Simulation summary

When the oxygen vacancy near the interface between Al2O3 and In-terminated InP(001) (0.7 Å into the amorphous Al2O3 from interface 2, the lower cation-terminated (001) face of InP against Al2O3, at a site bonded to 2 Al + 1 In) is calculated with HISS (remark: one site in one model; a lower structure may be missing; the same calculation in HSE06 missed its lab check), the ε(+2/0) − E_VBM, InP is 0.45 eV.